DFT results

| Compound | Space group | Case | Method | Remark | Calculated band gap [eV] |
|---|---|---|---|---|---|
| Sn2HfSe6 | C2/m | - | PBEsol | doubtful: the gap is so narrow that the bands may be crossed or inverted | 0.03 |
| TaIrAl | P-62m | - | HSE06 | - | 0.00 |
| Ga4GeSb2Te | I-42m | - | HSE06 | - | 0.78 |
| Mo2HfO8 | P-3m1 | (0001) biaxial strain, ε = -2.4% | DD-RSH-CAM | - | 6.52 |
| GaInBaTe4 | P-42m | - | WC | - | 0.78 |
| AuRb2Br | R-3m | - | DD-RSH-CAM | - | 4.22 |
| CdMg2O3 | P42/mmc | - | r2SCAN | - | 1.78 |
| SnSi5 | I-4m2 | - | HSE06 | - | 0.86 |
| ThAg2Na2S4 | C2/m | - | HSEsol | - | 2.48 |
| ordered ScRhTe0.75S0.25 | P-43m | - | HSE12 | - | 0.83 |
| Be3CdS3Se | Pmm2 | - | PBEsol | - | 2.45 |
| ordered In0.5Ga0.5S0.5Se0.5 | Cm | - | HSE06+D3(BJ) | - | 2.04 |